Computed values

GeSi2 (C2/c, monoclinic), (001) face, H-capped slab of thickness 12.9 Å by HSE06@PBE -> calculated minimum direct energy gap 1.393 eV
Ga2AlP3 (P3m1, trigonal), (11-20) face, slab thickness = 5.8 Å by HSE06@PBE -> calculated bandgap energy 1.2 eV
CuPt-ordered In0.5Ga0.5As (R3m, rhombohedral), Si_Ga, site fraction 1/7 by DFT (PBE) -> unit-cell edge length a 4.234 Å, cell parameter along the c axis 20.73 Å, mean dopant-site bond length (CN = 4) 2.467 Å, relative change in mean atomic volume 0.412 %
TaWMo (I4mm), Nb substituting for W, 11.1% Nb by r2SCAN meta-GGA -> density of states N(E) averaged over approximately EF ± 0.4 eV 0.440 states/eV per atom
LaTeCl (Pnma, orthorhombic), Br_Te, dopant: Br, 25% by r2SCAN meta-GGA -> unit-cell edge length a 8.058 Å, b-axis length 4.457 Å, cell parameter along the c axis 9.437 Å, mean dopant-site bond length (CN = 13) 3.581 Å, relative change in mean atomic volume -1.433 %
TaWMoN3 (P3m1, trigonal), neutral V_Mo, 24-atom cell, μi = μi(pure element) by MACE-MPA-0 (machine-learned potential) -> defect formation energy 0.8 eV
Li2ZnGe2O6 (P2, monoclinic) by DFT (PBE) -> mh* (harmonic average over directions) 4.015 mₑ
GaTe (gallium monotelluride), 2D slab by DFT-LDA -> VBM depth below vacuum 5.3 eV
ScCdInO4 (Imma, orthorhombic), neutral Sc_Cd, cell size N_atoms = 28 by DFT (PBE) -> average outward breathing displacement of the defect's nearest neighbours -0.174 Å, largest atomic shift in the host crystal 0.192 Å
vanadium(IV) oxide(R), (100) face, slab thickness = 4.5 Å by DFT (PBEsol) -> nearest-neighbor distance averaged over all atoms 1.786 Å, extent of the slab's atomic coordinates along the surface normal 4.138 Å, minimum nearest-neighbour distance 1.783 Å
Y3Al2 (P42/mnm), (100) surface, 12.4 Å film by DFT (PBE) -> density of states N(E) averaged over approximately EF ± 0.2 eV 1.181 states/eV per atom
LiF (lithium fluoride), (001) face, slab thickness = 22.0 Å by DFT (PBE) (remark: doubtful: it includes the strain energy of another functional's geometry) -> surface formation energy 0.2 J/m² [experimental value: LiF (Fm-3m): surface energy 0.34 J/m² (experimental)]